{"compound": "OSG network (SiCOH) of composition Si22C22O33H66 with as many CH3 groups as silicon atoms", "system": "reaction Si-CH3 + H2 → Si-H + CH4 of one molecule with one Si-CH3 bond, scissile bond of 1.85 Å chosen to give a low-energy transition structure, attacked Si center bearing 2 O and 2 C, departing C bearing 3 H and 1 Si, angled 111°, 111° and 113° from that bond", "method": "r²SCAN on r²SCAN+rVV10 geometries", "remark": "the same calculation in r2SCAN+rVV10 missed its lab check on reaction energies; the glass is a bond-switching model", "reaction energy (relative to the gas-phase molecule and pristine glass, by-product in the gas phase, negative if exothermic) [eV]": -0.17}